DFT results

formula	symmetry	theory	remark	result
C8H10F3N3O3	P-1, #2	r2SCAN+rVV10	-	elastic constant C45 -1.7 GPa; elastic constant C46 0.0 GPa; elastic constant C56 -1.4 GPa
PrPt5	P6/mmm, #191	r²SCAN	-	optical dielectric constant (real part, 633 nm) -7.6; imaginary part of the dielectric constant at a wavelength of 633 nm 25
Rb2CuCo3F12	P-1, #2	r2SCAN+U	-	width of the fully spin-polarized energy window below the VBM 0.06 eV; conduction band edge splitting ΔEc between spin channels 0.34 eV
Sr2Pt	P-62m	r²SCAN	-	optical dielectric constant (real part, 633 nm) -7.0; imaginary part of the dielectric constant at a wavelength of 633 nm 11
Ba(OH)I·4H2O	P-1, #2	r2SCAN+rVV10	-	mean Ba Bader volume 23.9 Å3; mean O Bader volume 17.4 Å3; mean H Bader volume 2.3 Å3; mean I Bader volume 53.0 Å3
LiRuSn4	I4/mcm, #140	r²SCAN	metallic, and in good metals electrons carry most of the heat	carrier thermal conductivity at 300 K according to the Wiedemann–Franz law 19 W/(m·K); K/G 1.47; P-wave velocity VP 4.38 km/s; transverse speed of sound 2.62 km/s; average acoustic velocity 2.90 km/s; Debye temperature 314 K; glass limit of κ_lat 0.71 W/(m·K)
NaSr2BiS4	Imma, #74	r2SCAN+rVV10	-	electron occupation of the 6s subshell per bismuth atom 2.0; centroid of the occupied Bi 6s PDOS (E_VBM = 0) -9.75 eV; electron occupation of the 6p subshell per bismuth atom 2.1; electron occupation of the 3p subshell per sulfur atom 5.2; centroid of the occupied S 3p PDOS (E_VBM = 0) -1.42 eV
C4H5N2SCl	Cmcm, #63	HSE	-	calculated minimum direct band gap 2.95 eV; calculated band gap including spin-orbit coupling 2.95 eV
Y3PtIn3Si2	P-62m, #189	r²SCAN	-	electron occupation of the 5p subshell per indium atom 2.2; mean energy of the filled indium 5p states measured from the Fermi level -3.90 eV; electron occupation of the 3p subshell per silicon atom 3.0; mean energy of the filled silicon 3p states measured from the Fermi level -3.20 eV
Sr5Zn2Bi	I4/mcm, #140	r²SCAN	-	DOS(EF) 0.71 per eV per atom
Nb5B2P	I4/mcm, #140	r²SCAN	-	K0 239 GPa
Zr2AgAu	P4mm	r²SCAN	-	CIE 1976 lightness 80; CIELAB a* (+ red, − green) 1; b* value -5; C* 5
Rb3Na2IrO6	C2/m, #12	r²SCAN	-	DOS(EF) 0.52 per eV per atom
Sc5Ru4Zn	P4/mmm, #123	r²SCAN	-	average interband ε₂ between 800 and 2500 nm 13
Rb2Mg2SeS2	C2/m, #12	r2SCAN+rVV10	-	mean atoms-in-molecules (AIM) charge on Rb 0.80 e; mean atoms-in-molecules (AIM) charge on Mg 1.66 e; mean atoms-in-molecules (AIM) charge on Se -1.59 e; mean atoms-in-molecules (AIM) charge on S -1.67 e
CsRbSnTeS2	C2/m	HSE	-	calculated minimum direct band gap 2.74 eV; calculated band gap including spin-orbit coupling 2.49 eV; calculated minimum direct band gap with spin-orbit coupling 2.60 eV
Y3Ag3Zn2	P-62m, #189	r²SCAN	-	400–700 nm absorption cross section per volume of a sphere in water in the small-particle limit 24 μm²/μm³; 700–1350 nm absorption cross section per volume of a sphere in water in the small-particle limit 7.1 μm²/μm³
CuSnP2	I-42d	r²SCAN	-	R at λ = 450 nm 29 %; R at λ = 550 nm 25 %; R at λ = 633 nm 15 %; R at λ = 650 nm 13 %
Ru7IrO16	Immm, #71	HSE	-	CBM effective mass 0.59 m₀
Sc4Co2PdZn	R-3m, #166	r²SCAN	-	closest Sc–Co contact distance 2.80 angstrom; closest Sc–Pd contact distance 2.80 angstrom; closest Sc–Zn contact distance 2.81 angstrom
CaBiO3	Pnma, #62	r²SCAN	-	mean atoms-in-molecules (AIM) charge on Ca 1.60 e; mean atoms-in-molecules (AIM) charge on Bi 2.08 e; mean atoms-in-molecules (AIM) charge on O -1.22 e
Sr3Ir2C	C2/c	r²SCAN	-	electron occupation of the 5d subshell per iridium atom 8.3; mean energy of the filled iridium 5d states measured from the Fermi level -2.59 eV; electron occupation of the 2p subshell per carbon atom 3.4; mean energy of the filled carbon 2p states measured from the Fermi level -4.33 eV
Zr	Fm-3m	r²SCAN	-	Zr 4d projected DOS at the Fermi level (states/eV per Zr atom) 1.22
Sc2H4S	R-3m, #166	r²SCAN	-	imaginary part of the interband dielectric function at 0.5 eV 6.4; imaginary part of the interband dielectric function at 0.75 eV 4.2; imaginary part of the interband dielectric function at 1 eV 5.4; imaginary part of the interband dielectric function at 1.25 eV 4.7; imaginary part of the interband dielectric function at 1.5 eV 4.1; imaginary part of the interband dielectric function at 2 eV 3.4